As2Se3 (arsenic triselenide) (space group C2/m, monoclinic), 2D form, 4 layers by PBE+D3(BJ) -> calculated minimum direct energy gap 0.703 eV; vs expt.: bulk As2Se3 (phase not stated): smallest direct gap = 2.2 eV (single crystal, optical absorption and photoconduction)
ordered Zn0.75Cd0.25Se0.5S0.25Te0.25 (space group Pmm2, orthorhombic) by Stillinger-Weber (force field) -> atomic volume 24.7 Å³/atom
α-cadmium indium selenide by WC -> formation energy from the elements -0.53 eV atom⁻¹
C3Ge2Si4Sn (space group P3m1, trigonal), neutral germanium vacancy (3-fold site), 30-atom cell by AM05 -> electronic density of states near the Fermi level (within about 0.4 eV) 0.149 states/eV per atom
Ge5PbSi3Sn (space group P1, triclinic) by PBEsol -> mean bond length at the Pb site for 4-fold coordination 2.696 Å
In2Ga2PSb3 (space group R3m) by PBEsol -> electronic density of states near the Fermi level (within about 0.4 eV) 0.110 states/eV per atom
AsCa2Cl (space group P3m1, trigonal), sulfur-for-chlorine substitution, 1 in 9 by r2SCAN -> energy of substitution 1.64 eV
RuCuAl2 (space group Cmme), (110) surface, 4.3 Å film by r2SCAN (remark: doubtful: it includes the strain energy of another functional's geometry) -> surface energy per unit area 1.76 J m⁻²
ZrSnS4 (space group Imma), P substituting for S (next to 1 Sn and 2 Zr), 1 in 16 by LDA -> lattice parameter a 7.097 Å, cell length b 7.040 Å, c-axis lattice parameter 10.58 Å, average distance from the impurity site to the 3 nearest atoms 2.662 Å, change in average atomic volume -0.810 %
C3In3Sc (space group P-6m2, hexagonal) by PET-OMat-S (machine-learned potential) -> lowest optical phonon frequency at Γ (imaginary shown as negative) 45.41 cm^-1
YNiAl (space group P-62m), neutral Ni-on-Al antisite, 27-atom cell, from the pure elements by PBEsol -> formation energy E_f 0.85 eV
In4GaAlP6 (space group Pm) by PBE -> average electron effective mass 0.08 m_e
B2HfV (space group Pmn21, orthorhombic) by PET-OMat-S (machine-learned potential) -> atomic volume 11.0 Å³/atom
NiAs-type CuSn, (10-10) surface, 14.1 Å film by PBE -> electronic density of states near the Fermi level (within about 0.2 eV) 0.413 states/eV per atom
AlAs2Ga2P (space group Cm, monoclinic) by PBEsol+D3(BJ) -> average electron effective mass 0.09 m_e
hexagonal magnesium diboride, (11-20) surface, 4.6 Å film by PBE -> average distance from each atom to its closest neighbor 1.914 Å, film thickness measured between the outermost atomic centers 3.352 Å, separation of the closest pair of atoms 1.604 Å